ordered Cd0.4Zn0.6 (No. 164) by PBEsol (remark: without LO-TO splitting) → highest Γ-point phonon frequency 203 cm⁻¹
La3CAs (No. 221) by PET-MAD-S 1.6 (machine-learned potential) (remark: without LO-TO splitting) → highest Γ-point phonon frequency 228 cm⁻¹
SrNiZnAl2 (No. 107) by PBEsol (remark: without LO-TO splitting) → highest Γ-point phonon frequency 296 cm⁻¹
Y4Au3Zn (No. 123) by PBEsol (remark: without LO-TO splitting) → highest Γ-point phonon frequency 178 cm⁻¹
GaAgTe4 (No. 10), at 1 GPa by r²SCAN (remark: without LO-TO splitting) → highest Γ-point phonon frequency 176 cm⁻¹
CoNiW2Sb4 (No. 164) by r²SCAN (remark: without LO-TO splitting) → highest Γ-point phonon frequency 240 cm⁻¹
MgCdZn2S4 (No. 121), +0.75% uniaxial strain along [110] by r²SCAN (remark: without LO-TO splitting) → highest Γ-point phonon frequency 370 cm⁻¹
Cu3As2O8 (No. 2) by r²SCAN (remark: not the ground state; without LO-TO splitting) → highest Γ-point phonon frequency 866 cm⁻¹
ordered Rb0.75K0.25I2 (No. 8) by PBEsol (remark: without LO-TO splitting) → highest Γ-point phonon frequency 152 cm⁻¹
Y2IrPdC (No. 123) by PBEsol (remark: without LO-TO splitting) → highest Γ-point phonon frequency 897 cm⁻¹
Mg2SiTe4 (No. 121) by PET-MAD-S 1.6 (machine-learned potential) (remark: without LO-TO splitting) → highest Γ-point phonon frequency 362 cm⁻¹
Hf8Fe3Ni (P422) by PBEsol (remark: without LO-TO splitting) → highest Γ-point phonon frequency 280 cm⁻¹
Rb2SnH6 (No. 164), on the lattice of K2SnH6 by r²SCAN (remark: without LO-TO splitting) → highest Γ-point phonon frequency 1653 cm⁻¹
ScInAl2N4 (No. 115) by PBEsol (remark: without LO-TO splitting) → highest Γ-point phonon frequency 734 cm⁻¹
Hg3Zn4Se7 (R3) by PET-OMat-S (machine-learned potential) (remark: without LO-TO splitting) → highest Γ-point phonon frequency 198 cm⁻¹
HgZn2Te3 (No. 156), +3.6% shear strain between [1-100] and [11-20] by PET-OMAD-S (machine-learned potential) (remark: without LO-TO splitting) → highest Γ-point phonon frequency 184 cm⁻¹
CaAgTeCl (No. 166) by rVV10 (remark: without LO-TO splitting) → highest Γ-point phonon frequency 210 cm⁻¹
SiSbSe3 (No. 148) by rVV10 (remark: without LO-TO splitting) → highest Γ-point phonon frequency 510 cm⁻¹
Mg2Zr2Hg (No. 139) by PBEsol (remark: without LO-TO splitting) → highest Γ-point phonon frequency 257 cm⁻¹
MgCd2STe2 (P3m1) by PBEsol+SOC (remark: without LO-TO splitting) → highest Γ-point phonon frequency 265 cm⁻¹
NbNi6Cd (No. 123) by PBEsol (remark: without LO-TO splitting) → highest Γ-point phonon frequency 270 cm⁻¹
In7P6Sb (R3m) by r²SCAN (remark: without LO-TO splitting) → highest Γ-point phonon frequency 329 cm⁻¹
CoMoN2 (No. 186) by r²SCAN (remark: doubtful; without LO-TO splitting) → highest Γ-point phonon frequency 834 cm⁻¹
TiAuCl6 (P-1), on the lattice of ZrAuCl6 by r2SCAN+D3(BJ) (remark: without LO-TO splitting) → highest Γ-point phonon frequency 391 cm⁻¹